Computed values

gallium arsenide (GaAs), H–Si complex (H_i–Si_Ga), charge +1, spin 1/2, about C3v symmetry, nucleus: As with 1 H at 1.86 Å and 3 Ga at 2.43 Å, with the most spin / DD-PBE0 on HSE06 geometries (remark: this charge is never the stable one) / arsenic-75 quadrupolar coupling constant CQ 98.5 MHz / site spin magnetisation (Voronoi-cell integration) 0.431 electrons